Simulation summary

According to HSE06 hybrid DFT, Li4MgSeS2 (I-4m2) has an average volume per atom of 18.0 Å³/atom.